Task: estimate the optPBE-vdW result for Sn5S2SeTe2 (space group R-3m, No. 166) (+1.6% biaxial strain in the (0001) plane).
Answer: average volume per atom 29.6 Å³ per atom

Task: estimate the MACE-MPA-0 (machine-learned potential) result for Pt2CoCr (space group P4/mmm, No. 123) (+1.5% biaxial strain in the (001) plane).
Answer: E(ε) − E(0) 6.409 meV/atom and direction-averaged in-plane stress σip (positive for tension) 4.676 GPa